Crystal & Space group & Functional & Remark & Highest zone-center phonon frequency [cm⁻¹] \\
\hline
In₄Ag₂Au & C2/m & PBEsol & without LO-TO splitting & 165 \\